Relaxed structures from a DFT study of the reaction O-SnCl3* + H2O → O-SnCl2(OH)* + HCl (co-reactant's ligand exchange; following O-H* + SnCl4 → O-SnCl3* + HCl; the grafted Sn is bonded to one O and one OH of the surface) on hydroxylated wurtzite ZnO(0001), with 5.6 bridging OH per nm²

They can include metastable forms and reference structures, such as a clean host or a free molecule. Learned potentials proposed many of the starting structures, and made any amorphous part.

A slab (Cl3H11O54SnZn48), relaxed in r2SCAN+rVV10 with the first 54 atoms held:
117
Lattice="11.174 0 0 -5.587 9.677 0 0 0 27.5" pbc="T T F"
H 0.863 1.576 6
H 6.45 1.576 6
H 0.863 4.802 6
H 6.45 4.801 6
H 0.863 8.027 6
H 6.45 8.027 6
O 0.86 1.577 6.964
O 6.447 1.577 6.964
O 3.672 3.197 6.997
O 9.259 3.197 6.997
O 0.86 4.803 6.964
O 6.447 4.803 6.964
O -1.915 6.423 6.997
O 3.672 6.423 6.997
O 0.86 8.028 6.964
O 6.447 8.029 6.964
O -1.915 9.648 6.997
O 3.672 9.649 6.997
Zn 4.475 1.585 7.592
Zn 10.062 1.585 7.592
Zn 1.898 3.19 7.625
Zn 7.486 3.19 7.625
Zn -1.112 4.81 7.592
Zn 4.475 4.81 7.592
Zn -3.689 6.416 7.625
Zn 1.899 6.416 7.625
Zn -1.112 8.036 7.592
Zn 4.475 8.036 7.592
Zn -3.689 9.642 7.625
Zn 1.898 9.642 7.625
O 4.606 1.587 9.586
O 10.193 1.587 9.586
O 1.751 3.179 9.559
O 7.339 3.179 9.559
O -0.981 4.812 9.586
O 4.606 4.812 9.586
O 1.752 6.405 9.559
O 7.339 6.405 9.559
O -0.981 8.038 9.586
O 4.606 8.038 9.586
O -3.836 9.63 9.559
O 1.751 9.63 9.559
Zn 3.638 3.2 10.166
Zn 9.225 3.2 10.166
Zn -1.949 6.425 10.166
Zn 3.638 6.425 10.166
Zn -1.949 9.651 10.166
Zn 3.638 9.651 10.166
Zn 0.864 1.565 10.272
Zn 6.451 1.565 10.272
Zn 0.864 4.791 10.272
Zn 6.451 4.79 10.272
Zn 0.864 8.016 10.272
Zn 6.451 8.016 10.272
O 3.572 3.19 12.144
O 9.152 3.175 12.117
O -2.003 6.41 12.121
O 3.603 6.422 12.129
O -1.983 9.635 12.122
O 3.594 9.662 12.134
O 6.454 1.576 12.226
O 0.899 4.808 12.241
O 6.454 4.799 12.221
O 6.471 8.012 12.22
O 0.898 8.052 12.223
O 0.888 1.57 12.251
Zn -1.039 4.784 12.64
Zn 4.55 1.578 12.711
Zn 10.139 1.596 12.715
Zn 4.554 4.801 12.721
Zn -1.019 8.017 12.671
Zn 4.56 8.045 12.689
Zn 1.8 6.447 12.921
Zn -3.783 9.607 12.915
Zn 1.777 3.188 12.967
Zn 7.345 3.192 12.952
Zn 7.361 6.396 12.952
Zn 1.79 9.667 12.962
O 4.485 1.548 14.638
O -1.046 4.72 14.555
O 4.5 4.798 14.648
O -1.016 7.958 14.594
O 4.544 8.08 14.615
O 10.151 1.641 14.659
O 7.325 3.192 14.93
O 7.395 6.387 14.933
O 1.82 6.499 14.932
O -3.738 9.557 14.914
O 7.409 0.029 14.963
O 1.732 3.186 15.052
Zn 9.32 0.008 15.342
Zn 9.209 3.203 15.347
Zn -1.86 6.353 15.257
Zn 3.732 6.452 15.327
Zn -1.833 9.564 15.343
Zn 0.767 1.458 15.424
Zn 3.696 3.179 15.365
Zn 0.715 4.893 15.409
Zn 6.237 1.595 15.595
Zn 6.29 7.987 15.562
Zn 0.712 8.073 15.55
Zn 6.263 4.801 15.66
O 10.936 0.087 16.688
O 5.251 3.142 16.708
O -0.311 6.14 16.69
O 5.27 6.477 16.676
O -0.283 9.507 16.694
O -0.988 3.472 17.121
H 10.916 0.044 17.649
H 5.23 6.468 17.636
H -0.449 9.279 17.617
H -0.944 2.711 17.713
H 5.181 3.114 17.666
Cl 7.71 4.963 18.146
Sn -1.085 5.285 18.259
Cl -1.313 7.357 19.449
Cl 0.118 4.148 19.919

A slab (Cl3H11O54SnZn48), relaxed in r2SCAN+rVV10 with the first 54 atoms held:
117
Lattice="11.174 0 0 -5.587 9.677 0 0 0 27.5" pbc="T T F"
H 0.863 1.576 6
H 6.45 1.576 6
H 0.863 4.802 6
H 6.45 4.801 6
H 0.863 8.027 6
H 6.45 8.027 6
O 0.86 1.577 6.964
O 6.447 1.577 6.964
O 3.672 3.197 6.997
O 9.259 3.197 6.997
O 0.86 4.803 6.964
O 6.447 4.803 6.964
O -1.915 6.423 6.997
O 3.672 6.423 6.997
O 0.86 8.028 6.964
O 6.447 8.029 6.964
O -1.915 9.648 6.997
O 3.672 9.649 6.997
Zn 4.475 1.585 7.592
Zn 10.062 1.585 7.592
Zn 1.898 3.19 7.625
Zn 7.486 3.19 7.625
Zn -1.112 4.81 7.592
Zn 4.475 4.81 7.592
Zn -3.689 6.416 7.625
Zn 1.899 6.416 7.625
Zn -1.112 8.036 7.592
Zn 4.475 8.036 7.592
Zn -3.689 9.642 7.625
Zn 1.898 9.642 7.625
O 4.606 1.587 9.586
O 10.193 1.587 9.586
O 1.751 3.179 9.559
O 7.339 3.179 9.559
O -0.981 4.812 9.586
O 4.606 4.812 9.586
O 1.752 6.405 9.559
O 7.339 6.405 9.559
O -0.981 8.038 9.586
O 4.606 8.038 9.586
O -3.836 9.63 9.559
O 1.751 9.63 9.559
Zn 3.638 3.2 10.166
Zn 9.225 3.2 10.166
Zn -1.949 6.425 10.166
Zn 3.638 6.425 10.166
Zn -1.949 9.651 10.166
Zn 3.638 9.651 10.166
Zn 0.864 1.565 10.272
Zn 6.451 1.565 10.272
Zn 0.864 4.791 10.272
Zn 6.451 4.79 10.272
Zn 0.864 8.016 10.272
Zn 6.451 8.016 10.272
O 3.596 3.171 12.134
O 9.201 3.215 12.145
O -2.017 6.381 12.127
O 3.58 6.41 12.13
O -2 9.63 12.124
O 3.62 9.649 12.11
O 0.899 1.56 12.226
O 6.463 1.624 12.219
O 0.876 4.786 12.247
O 6.445 4.803 12.222
O 0.897 8.041 12.242
O 6.457 8.039 12.224
Zn -1.049 8.004 12.631
Zn 4.554 1.557 12.71
Zn 10.163 1.586 12.695
Zn 4.541 4.797 12.713
Zn 4.549 8.023 12.713
Zn -1.023 4.819 12.783
Zn 7.406 0.026 12.853
Zn 1.793 3.164 12.945
Zn 7.389 3.227 12.942
Zn 1.785 6.395 12.942
Zn 7.336 6.419 12.928
Zn -3.799 9.628 12.976
O 4.557 1.467 14.645
O 10.132 1.566 14.612
O 4.467 4.768 14.641
O -1.033 7.915 14.553
O 4.461 8.008 14.631
O -1.015 4.869 14.747
O 7.421 0.112 14.848
O 1.833 3.12 14.947
O 7.425 3.27 14.939
O 7.287 6.419 14.905
O 1.73 6.425 14.971
O -3.753 9.593 14.965
Zn 0.796 8.179 15.175
Zn 3.74 3.102 15.329
Zn 9.33 3.181 15.344
Zn -2.002 6.434 15.337
Zn 3.667 6.399 15.391
Zn -1.845 9.518 15.371
Zn 3.721 9.643 15.387
Zn 6.328 1.652 15.5
Zn 0.694 1.509 15.596
Zn 0.768 4.684 15.569
Zn 6.223 4.817 15.578
Zn 6.221 8.008 15.596
O -0.291 3.082 16.679
O 5.34 3.08 16.674
O 5.253 6.364 16.71
O -0.325 9.278 16.711
O 5.333 9.598 16.691
O -1.722 6.91 17.326
H 5.238 2.978 17.625
H -0.342 3.157 17.636
H 5.165 9.564 17.637
H 5.086 6.385 17.657
H -1.943 6.179 17.915
Cl 0.961 5.612 18.02
Sn -0.004 7.888 18.029
Cl 2.364 8.62 18.035
Cl -0.674 8.246 20.22

A slab (Cl3H11O54SnZn48), relaxed in r2SCAN+rVV10 with the first 54 atoms held:
117
Lattice="11.174 0 0 -5.587 9.677 0 0 0 27.5" pbc="T T F"
H 0.863 1.576 6
H 6.45 1.576 6
H 0.863 4.802 6
H 6.45 4.801 6
H 0.863 8.027 6
H 6.45 8.027 6
O 0.86 1.577 6.964
O 6.447 1.577 6.964
O 3.672 3.197 6.997
O 9.259 3.197 6.997
O 0.86 4.803 6.964
O 6.447 4.803 6.964
O -1.915 6.423 6.997
O 3.672 6.423 6.997
O 0.86 8.028 6.964
O 6.447 8.029 6.964
O -1.915 9.648 6.997
O 3.672 9.649 6.997
Zn 4.475 1.585 7.592
Zn 10.062 1.585 7.592
Zn 1.898 3.19 7.625
Zn 7.486 3.19 7.625
Zn -1.112 4.81 7.592
Zn 4.475 4.81 7.592
Zn -3.689 6.416 7.625
Zn 1.899 6.416 7.625
Zn -1.112 8.036 7.592
Zn 4.475 8.036 7.592
Zn -3.689 9.642 7.625
Zn 1.898 9.642 7.625
O 4.606 1.587 9.586
O 10.193 1.587 9.586
O 1.751 3.179 9.559
O 7.339 3.179 9.559
O -0.981 4.812 9.586
O 4.606 4.812 9.586
O 1.752 6.405 9.559
O 7.339 6.405 9.559
O -0.981 8.038 9.586
O 4.606 8.038 9.586
O -3.836 9.63 9.559
O 1.751 9.63 9.559
Zn 3.638 3.2 10.166
Zn 9.225 3.2 10.166
Zn -1.949 6.425 10.166
Zn 3.638 6.425 10.166
Zn -1.949 9.651 10.166
Zn 3.638 9.651 10.166
Zn 0.864 1.565 10.272
Zn 6.451 1.565 10.272
Zn 0.864 4.791 10.272
Zn 6.451 4.79 10.272
Zn 0.864 8.016 10.272
Zn 6.451 8.016 10.272
O 3.598 3.167 12.131
O 9.199 3.221 12.142
O -2.019 6.394 12.122
O 3.58 6.409 12.132
O -1.997 9.628 12.126
O 3.606 9.657 12.123
O 0.897 1.56 12.225
O 6.473 1.606 12.228
O 0.876 4.791 12.247
O 6.446 4.79 12.217
O 0.901 8.04 12.237
O 6.453 8.046 12.219
Zn -1.037 8.007 12.65
Zn 4.56 1.554 12.708
Zn 10.161 1.595 12.688
Zn 4.542 4.792 12.704
Zn 4.547 8.027 12.699
Zn -1.028 4.829 12.769
Zn 7.392 0.004 12.9
Zn 1.794 3.166 12.936
Zn 7.391 3.216 12.947
Zn 1.781 6.404 12.947
Zn 7.329 6.417 12.903
Zn -3.795 9.63 12.973
O 4.565 1.469 14.642
O 10.148 1.609 14.612
O 4.476 4.759 14.632
O -1.021 7.912 14.566
O 4.469 8.019 14.622
O -1.029 4.898 14.729
O 7.418 0.07 14.917
O 1.838 3.13 14.935
O 7.433 3.255 14.944
O 7.25 6.413 14.868
O 1.749 6.419 14.976
O -3.756 9.601 14.966
Zn 3.743 3.098 15.327
Zn -2.041 6.441 15.321
Zn 0.766 8.135 15.328
Zn 3.743 9.674 15.33
Zn -1.833 3.217 15.355
Zn 3.692 6.393 15.356
Zn -1.843 9.517 15.366
Zn 6.326 1.643 15.519
Zn 0.762 4.713 15.534
Zn 0.708 1.534 15.593
Zn 6.23 4.805 15.567
Zn 6.23 8.02 15.58
O 5.339 3.087 16.673
O -0.24 3.178 16.679
O 5.266 6.378 16.709
O -0.332 9.287 16.731
O 5.303 9.629 16.683
O -2.056 7.095 17.226
H 5.251 2.983 17.625
H -0.312 3.304 17.63
H 5.173 9.624 17.636
H 5.095 6.371 17.656
H -2.77 6.834 17.819
Cl 0.752 6.063 17.966
Sn -0.541 8.121 18.278
Cl 1.263 9.088 19.502
Cl -2.135 8.36 19.993

A slab (Cl3H11O54SnZn48), relaxed in r2SCAN+rVV10 with the first 54 atoms held:
117
Lattice="11.174 0 0 -5.587 9.677 0 0 0 27.5" pbc="T T F"
H 0.863 1.576 6
H 6.45 1.576 6
H 0.863 4.802 6
H 6.45 4.802 6
H 0.863 8.027 6
H 6.45 8.027 6
O 0.86 1.577 6.964
O 6.447 1.577 6.964
O 3.672 3.197 6.997
O 9.259 3.197 6.997
O 0.86 4.803 6.964
O 6.447 4.803 6.964
O -1.915 6.423 6.997
O 3.672 6.423 6.997
O 0.86 8.028 6.964
O 6.447 8.029 6.964
O -1.915 9.648 6.997
O 3.672 9.648 6.997
Zn 4.475 1.585 7.592
Zn 10.062 1.585 7.592
Zn 1.898 3.19 7.626
Zn 7.486 3.19 7.626
Zn -1.112 4.81 7.592
Zn 4.475 4.81 7.592
Zn -3.688 6.416 7.626
Zn 1.898 6.416 7.626
Zn -1.112 8.036 7.592
Zn 4.475 8.036 7.592
Zn -3.688 9.642 7.626
Zn 1.898 9.642 7.626
O 4.606 1.587 9.586
O 10.193 1.587 9.586
O 1.752 3.179 9.559
O 7.339 3.179 9.559
O -0.981 4.812 9.586
O 4.606 4.812 9.586
O 1.752 6.405 9.559
O 7.339 6.405 9.559
O -0.981 8.038 9.586
O 4.606 8.038 9.586
O -3.836 9.63 9.559
O 1.752 9.63 9.559
Zn 3.638 3.2 10.166
Zn 9.225 3.2 10.166
Zn -1.949 6.425 10.166
Zn 3.638 6.425 10.166
Zn -1.949 9.651 10.166
Zn 3.638 9.651 10.166
Zn 0.864 1.565 10.272
Zn 6.451 1.565 10.272
Zn 0.864 4.791 10.272
Zn 6.451 4.79 10.272
Zn 0.864 8.016 10.272
Zn 6.451 8.016 10.272
O 3.594 3.173 12.131
O 9.185 3.216 12.122
O 3.602 6.424 12.131
O -2.006 6.456 12.132
O -1.972 9.611 12.128
O 3.591 9.666 12.144
O 0.877 1.548 12.233
O 6.482 1.601 12.233
O 0.897 4.767 12.227
O 6.452 4.795 12.214
O 0.898 8.035 12.249
O 6.426 8.019 12.206
Zn 4.563 1.557 12.69
Zn 10.136 1.607 12.711
Zn -1.032 4.838 12.658
Zn 4.549 4.799 12.707
Zn -1.01 8.026 12.781
Zn 4.54 8.045 12.751
Zn 1.797 3.146 12.928
Zn 7.389 3.223 12.949
Zn 1.795 6.393 12.906
Zn 7.333 6.419 12.913
Zn -3.789 9.588 12.898
Zn 1.787 9.671 12.941
O 4.553 1.504 14.613
O 4.483 4.767 14.631
O -1.01 4.925 14.575
O 10.119 1.701 14.651
O -0.945 7.997 14.735
O 4.462 8.08 14.68
O 7.438 3.288 14.939
O 1.787 6.328 14.908
O 7.286 6.424 14.873
O -3.779 9.526 14.864
O 7.362 0.07 14.985
O 1.802 3.06 14.97
Zn 3.739 3.12 15.338
Zn -2.007 6.441 15.268
Zn 9.289 0.06 15.376
Zn 0.748 1.417 15.398
Zn -1.827 3.336 15.374
Zn 0.762 4.707 15.408
Zn 3.702 6.41 15.362
Zn -1.913 9.624 15.418
Zn 6.308 1.703 15.482
Zn 0.868 8.044 15.457
Zn 6.241 4.836 15.587
Zn 6.25 8.009 15.681
O 10.852 0.165 16.664
O 5.335 3.11 16.664
O 5.249 6.387 16.687
O -0.467 3.911 16.851
O -0.946 9.656 17.093
O -1.62 6.323 17.251
H -1.046 5.531 17.384
H 10.901 0.109 17.622
H 5.218 2.904 17.597
H -0.17 3.343 17.568
H 5.196 6.411 17.647
Cl 1.291 7.543 17.739
Sn -1.235 8.085 18.155
Cl -3.683 8.32 18.163
Cl -0.943 7.905 20.446

A slab (Cl3H13O55SnZn48), relaxed in r2SCAN+rVV10 with the first 54 atoms held:
120
Lattice="11.174 0 0 -5.587 9.677 0 0 0 27.5" pbc="T T F"
H 0.863 1.576 6
H 6.45 1.576 6
H 0.863 4.802 6
H 6.45 4.802 6
H 0.863 8.027 6
H 6.45 8.027 6
O 0.86 1.577 6.964
O 6.447 1.577 6.964
O 3.672 3.197 6.997
O 9.259 3.197 6.997
O 0.86 4.803 6.964
O 6.447 4.803 6.964
O -1.915 6.423 6.997
O 3.672 6.423 6.997
O 0.86 8.028 6.964
O 6.447 8.029 6.964
O -1.915 9.648 6.997
O 3.672 9.648 6.997
Zn 4.475 1.585 7.592
Zn 10.062 1.585 7.592
Zn 1.898 3.19 7.626
Zn 7.486 3.19 7.626
Zn -1.112 4.81 7.592
Zn 4.475 4.81 7.592
Zn -3.688 6.416 7.626
Zn 1.898 6.416 7.626
Zn -1.112 8.036 7.592
Zn 4.475 8.036 7.592
Zn -3.688 9.642 7.626
Zn 1.898 9.642 7.626
O 4.606 1.587 9.586
O 10.193 1.587 9.586
O 1.752 3.179 9.559
O 7.339 3.179 9.559
O -0.981 4.812 9.586
O 4.606 4.812 9.586
O 1.752 6.405 9.559
O 7.339 6.405 9.559
O -0.981 8.038 9.586
O 4.606 8.038 9.586
O -3.836 9.63 9.559
O 1.752 9.63 9.559
Zn 3.638 3.2 10.166
Zn 9.225 3.2 10.166
Zn -1.949 6.425 10.166
Zn 3.638 6.425 10.166
Zn -1.949 9.651 10.166
Zn 3.638 9.651 10.166
Zn 0.864 1.565 10.272
Zn 6.451 1.565 10.272
Zn 0.864 4.791 10.272
Zn 6.451 4.79 10.272
Zn 0.864 8.016 10.272
Zn 6.451 8.016 10.272
O 3.618 3.203 12.114
O 9.2 3.199 12.138
O 3.629 6.481 12.147
O -1.985 9.582 12.136
O 3.597 9.652 12.144
O 0.916 1.561 12.211
O 6.451 1.598 12.203
O 0.863 4.804 12.24
O 6.452 4.811 12.198
O -1.959 6.381 12.163
O 0.869 8.036 12.232
O 6.424 8.009 12.235
Zn 4.539 1.554 12.663
Zn 10.173 1.584 12.686
Zn 4.555 4.833 12.697
Zn -1.027 4.774 12.834
Zn -1.024 7.996 12.796
Zn 1.81 3.189 12.876
Zn 7.365 3.212 12.884
Zn 1.807 6.42 12.877
Zn 7.374 6.403 12.894
Zn 4.553 8.085 12.857
Zn -3.805 9.599 12.908
Zn 1.769 9.672 12.884
O 4.484 1.51 14.577
O -0.9 1.595 14.604
O 4.496 4.846 14.617
O 7.333 3.248 14.841
O -1.003 4.668 14.82
O -0.988 7.921 14.761
O 4.518 8.217 14.844
O 7.278 0.074 14.872
O 1.874 3.185 14.858
O 7.378 6.349 14.858
O 1.839 6.436 14.867
O -3.831 9.543 14.894
Zn 3.767 3.174 15.3
Zn 9.178 0.163 15.414
Zn 0.894 1.555 15.382
Zn 9.193 3.045 15.374
Zn -1.936 6.301 15.378
Zn 3.731 6.478 15.39
Zn 0.85 8.073 15.425
Zn -1.936 9.609 15.37
Zn 6.241 1.662 15.465
Zn 0.888 4.799 15.454
Zn 6.251 4.799 15.559
Zn 6.382 7.898 15.609
O 5.326 3.105 16.643
O 5.303 6.354 16.674
O 9.036 1.588 16.862
O 4.644 0.077 17.024
O 0.461 2.011 17.296
O -1.432 6.342 17.33
H -0.503 1.809 17.391
H 0.536 3.004 17.445
O 0.549 4.638 17.364
H -0.649 5.705 17.456
H 8.374 1.539 17.559
H 5.148 2.889 17.564
H 5.306 6.435 17.633
Cl 1.385 7.837 17.744
H 1.22 5.05 17.919
Cl -3.712 8.345 17.898
Sn -1.211 8.184 18.09
Cl -1.063 8.144 20.394

A slab (Cl3H13O55SnZn48), relaxed in r2SCAN+rVV10 with the first 54 atoms held:
120
Lattice="11.174 0 0 -5.587 9.677 0 0 0 27.5" pbc="T T F"
H 0.863 1.576 6
H 6.45 1.576 6
H 0.863 4.802 6
H 6.45 4.802 6
H 0.863 8.027 6
H 6.45 8.027 6
O 0.86 1.577 6.964
O 6.447 1.577 6.964
O 3.672 3.197 6.997
O 9.259 3.197 6.997
O 0.86 4.803 6.964
O 6.447 4.803 6.964
O -1.915 6.423 6.997
O 3.672 6.423 6.997
O 0.86 8.028 6.964
O 6.447 8.029 6.964
O -1.915 9.648 6.997
O 3.672 9.648 6.997
Zn 4.475 1.585 7.592
Zn 10.062 1.585 7.592
Zn 1.898 3.19 7.626
Zn 7.486 3.19 7.626
Zn -1.112 4.81 7.592
Zn 4.475 4.81 7.592
Zn -3.688 6.416 7.626
Zn 1.898 6.416 7.626
Zn -1.112 8.036 7.592
Zn 4.475 8.036 7.592
Zn -3.688 9.642 7.626
Zn 1.898 9.642 7.626
O 4.606 1.587 9.586
O 10.193 1.587 9.586
O 1.752 3.179 9.559
O 7.339 3.179 9.559
O -0.981 4.812 9.586
O 4.606 4.812 9.586
O 1.752 6.405 9.559
O 7.339 6.405 9.559
O -0.981 8.038 9.586
O 4.606 8.038 9.586
O -3.836 9.63 9.559
O 1.752 9.63 9.559
Zn 3.638 3.2 10.166
Zn 9.225 3.2 10.166
Zn -1.949 6.425 10.166
Zn 3.638 6.425 10.166
Zn -1.949 9.651 10.166
Zn 3.638 9.651 10.166
Zn 0.864 1.565 10.272
Zn 6.451 1.565 10.272
Zn 0.864 4.791 10.272
Zn 6.451 4.79 10.272
Zn 0.864 8.016 10.272
Zn 6.451 8.016 10.272
O 3.605 3.181 12.12
O 9.206 3.184 12.127
O -1.995 6.45 12.126
O 3.619 6.452 12.148
O -1.991 9.61 12.136
O 0.877 1.556 12.236
O 6.472 1.61 12.223
O 0.904 4.785 12.216
O 6.462 4.773 12.205
O 0.881 8.024 12.243
O 6.415 8.016 12.218
O 3.6 9.669 12.156
Zn -1.027 4.819 12.643
Zn 4.557 1.559 12.685
Zn 4.558 4.806 12.691
Zn 10.15 1.592 12.791
Zn -1.021 8.029 12.783
Zn 4.539 8.07 12.818
Zn 1.804 3.165 12.903
Zn 7.412 3.212 12.949
Zn 1.802 6.396 12.904
Zn 7.34 6.401 12.865
Zn -3.812 9.597 12.909
Zn 1.775 9.669 12.901
O -1.002 4.893 14.55
O 4.532 1.502 14.608
O 4.508 4.782 14.609
O 10.186 1.644 14.742
O 7.306 6.351 14.821
O -0.99 7.998 14.75
O 4.492 8.142 14.782
O 7.278 0.047 14.901
O 1.844 3.142 14.913
O 7.483 3.256 14.932
O 1.804 6.35 14.915
O -3.849 9.514 14.892
Zn -1.993 6.392 15.242
Zn 3.757 3.141 15.325
Zn 0.849 1.51 15.431
Zn 6.32 1.696 15.446
Zn -1.783 3.302 15.442
Zn 0.759 4.734 15.424
Zn 3.716 6.411 15.368
Zn 0.844 8.032 15.416
Zn -1.951 9.636 15.398
Zn 9.185 0.076 15.452
Zn 6.262 4.774 15.581
Zn 6.32 7.88 15.589
O 5.355 3.087 16.639
O 5.255 6.303 16.664
O -0.463 4.016 16.874
O 4.353 0.042 17.182
O -1.745 6.299 17.247
O 9.359 0.653 17.286
O 0.486 1.436 17.399
H -1.143 5.522 17.403
H -0.55 1.043 17.466
H -0.098 3.348 17.471
H 5.243 2.885 17.573
H 5.252 6.399 17.62
Cl 1.109 7.641 17.744
H 1.052 0.788 17.844
H 8.964 0.127 17.986
Cl -3.952 8.244 18.014
Sn -1.421 8.073 18.128
Cl -1.263 7.887 20.426

A slab (Cl3H13O55SnZn48), relaxed in r2SCAN+rVV10 with the first 54 atoms held:
120
Lattice="11.174 0 0 -5.587 9.677 0 0 0 27.5" pbc="T T F"
H 0.863 1.576 6
H 6.45 1.576 6
H 0.863 4.802 6
H 6.45 4.802 6
H 0.863 8.027 6
H 6.45 8.027 6
O 0.86 1.577 6.964
O 6.447 1.577 6.964
O 3.672 3.197 6.997
O 9.259 3.197 6.997
O 0.86 4.803 6.964
O 6.447 4.803 6.964
O -1.915 6.423 6.997
O 3.672 6.423 6.997
O 0.86 8.028 6.964
O 6.447 8.029 6.964
O -1.915 9.648 6.997
O 3.672 9.648 6.997
Zn 4.475 1.585 7.592
Zn 10.062 1.585 7.592
Zn 1.898 3.19 7.626
Zn 7.486 3.19 7.626
Zn -1.112 4.81 7.592
Zn 4.475 4.81 7.592
Zn -3.688 6.416 7.626
Zn 1.898 6.416 7.626
Zn -1.112 8.036 7.592
Zn 4.475 8.036 7.592
Zn -3.688 9.642 7.626
Zn 1.898 9.642 7.626
O 4.606 1.587 9.586
O 10.193 1.587 9.586
O 1.752 3.179 9.559
O 7.339 3.179 9.559
O -0.981 4.812 9.586
O 4.606 4.812 9.586
O 1.752 6.405 9.559
O 7.339 6.405 9.559
O -0.981 8.038 9.586
O 4.606 8.038 9.586
O -3.836 9.63 9.559
O 1.752 9.63 9.559
Zn 3.638 3.2 10.166
Zn 9.225 3.2 10.166
Zn -1.949 6.425 10.166
Zn 3.638 6.425 10.166
Zn -1.949 9.651 10.166
Zn 3.638 9.651 10.166
Zn 0.864 1.565 10.272
Zn 6.451 1.565 10.272
Zn 0.864 4.791 10.272
Zn 6.451 4.79 10.272
Zn 0.864 8.016 10.272
Zn 6.451 8.016 10.272
O 9.196 0.005 12.124
O 3.604 3.155 12.14
O 9.171 3.22 12.129
O 3.591 6.43 12.115
O -2.007 6.464 12.137
O -1.951 9.645 12.148
O 0.874 1.552 12.237
O 6.472 1.593 12.25
O 0.89 4.752 12.226
O 6.455 4.793 12.209
O 0.88 8.007 12.239
O 6.443 8.024 12.201
Zn 10.136 1.621 12.724
Zn -1.036 4.839 12.661
Zn 4.545 4.801 12.677
Zn 4.547 8.048 12.703
Zn 4.571 1.572 12.801
Zn -1.02 8.039 12.79
Zn 1.808 3.143 12.938
Zn 1.792 6.374 12.897
Zn 7.327 6.414 12.912
Zn -3.779 9.597 12.892
Zn 1.8 9.635 12.882
Zn 7.374 3.224 12.959
O 4.467 4.824 14.581
O -1.031 4.936 14.581
O 4.469 8.095 14.616
O 10.108 1.722 14.67
O 4.613 1.568 14.763
O -0.965 8.034 14.757
O 1.777 6.293 14.896
O 7.263 6.423 14.872
O -3.764 9.537 14.857
O 1.833 9.617 14.887
O 1.81 3.064 14.977
O 7.391 3.294 14.969
Zn -2.026 6.462 15.255
Zn 3.686 6.452 15.327
Zn 9.318 0.051 15.36
Zn 0.756 1.427 15.399
Zn 6.483 1.596 15.416
Zn 3.745 3.207 15.415
Zn -1.862 3.353 15.393
Zn 0.739 4.688 15.42
Zn 0.865 7.981 15.43
Zn -1.908 9.652 15.471
Zn 6.185 4.871 15.605
Zn 6.228 8.029 15.62
O 10.907 0.133 16.64
O 5.19 6.526 16.68
O 5.025 3.63 16.926
O -0.507 3.921 16.86
O -1.831 6.23 17.253
O -1.354 9.558 17.323
O 6.31 1.442 17.403
H -1.219 5.461 17.372
H 5.573 0.764 17.509
H 5.833 2.311 17.511
H 10.974 0.059 17.597
H -0.231 3.361 17.591
H 4.685 4.233 17.593
H 5.183 6.66 17.632
Cl 1.041 7.53 17.713
Sn -1.524 7.916 18.303
Cl -3.923 8.101 18.57
Cl -0.984 7.581 20.526

A slab (Cl3H11O54SnZn48), relaxed in r2SCAN+rVV10 with the first 54 atoms held:
117
Lattice="11.174 0 0 -5.587 9.677 0 0 0 27.5" pbc="T T F"
H 0.863 1.576 6
H 6.45 1.576 6
H 0.863 4.802 6
H 6.45 4.802 6
H 0.863 8.027 6
H 6.45 8.027 6
O 0.86 1.577 6.964
O 6.447 1.577 6.964
O 3.672 3.197 6.997
O 9.259 3.197 6.997
O 0.86 4.803 6.964
O 6.447 4.803 6.964
O -1.915 6.423 6.997
O 3.672 6.423 6.997
O 0.86 8.028 6.964
O 6.447 8.029 6.964
O -1.915 9.648 6.997
O 3.672 9.648 6.997
Zn 4.475 1.585 7.592
Zn 10.062 1.585 7.592
Zn 1.898 3.19 7.626
Zn 7.486 3.19 7.626
Zn -1.112 4.81 7.592
Zn 4.475 4.81 7.592
Zn -3.688 6.416 7.626
Zn 1.898 6.416 7.626
Zn -1.112 8.036 7.592
Zn 4.475 8.036 7.592
Zn -3.688 9.642 7.626
Zn 1.898 9.642 7.626
O 4.606 1.587 9.586
O 10.193 1.587 9.586
O 1.752 3.179 9.559
O 7.339 3.179 9.559
O -0.981 4.812 9.586
O 4.606 4.812 9.586
O 1.752 6.405 9.559
O 7.339 6.405 9.559
O -0.981 8.038 9.586
O 4.606 8.038 9.586
O -3.836 9.63 9.559
O 1.752 9.63 9.559
Zn 3.638 3.2 10.166
Zn 9.225 3.2 10.166
Zn -1.949 6.425 10.166
Zn 3.638 6.425 10.166
Zn -1.949 9.651 10.166
Zn 3.638 9.651 10.166
Zn 0.864 1.565 10.272
Zn 6.451 1.565 10.272
Zn 0.864 4.791 10.272
Zn 6.451 4.79 10.272
Zn 0.864 8.016 10.272
Zn 6.451 8.016 10.272
O 3.631 3.195 12.121
O 9.203 3.201 12.142
O 3.627 6.486 12.148
O -1.948 9.598 12.132
O 3.604 9.654 12.149
O 6.463 1.596 12.186
O 0.856 4.803 12.248
O 6.443 4.823 12.19
O -1.97 6.385 12.159
O 0.867 8.018 12.216
O 6.415 7.997 12.227
O 0.905 1.563 12.251
Zn 4.576 1.562 12.716
Zn 10.138 1.588 12.71
Zn 4.557 4.841 12.709
Zn -1.046 4.788 12.844
Zn -1.016 7.986 12.8
Zn -3.766 9.556 12.839
Zn 1.834 3.216 12.855
Zn 7.349 3.216 12.869
Zn 1.811 6.426 12.886
Zn 7.371 6.397 12.917
Zn 4.55 8.084 12.876
Zn 1.754 9.659 12.867
O 4.574 1.529 14.626
O 4.46 4.857 14.623
O 10.24 1.609 14.677
O -0.993 7.912 14.748
O 7.247 0.02 14.813
O 7.301 3.297 14.794
O -1.026 4.674 14.83
O -3.782 9.521 14.834
O 1.873 3.17 14.898
O 1.827 6.411 14.871
O 7.356 6.368 14.869
O 4.518 8.239 14.864
Zn 0.92 1.51 15.02
Zn 3.812 3.162 15.324
Zn 9.106 0.146 15.426
Zn 9.133 3.091 15.396
Zn 0.854 4.787 15.409
Zn 3.713 6.494 15.414
Zn -1.879 9.622 15.355
Zn -1.965 6.325 15.456
Zn 0.828 8.055 15.456
Zn 6.372 1.666 15.625
Zn 6.229 4.812 15.567
Zn 6.376 7.906 15.651
O 8.445 1.624 16.68
O 5.35 3.16 16.677
O 5.269 6.351 16.69
O 4.607 0.078 17.053
O -1.482 6.37 17.339
O 0.466 4.8 17.379
H -0.361 5.454 17.446
H 8.55 1.594 17.635
H 5.2 3.029 17.618
H 5.27 6.446 17.647
Cl 1.418 7.857 17.728
H 1.145 5.261 17.888
Cl -3.874 8.527 17.859
Sn -1.317 8.162 18.068
Cl -1.17 8.221 20.377
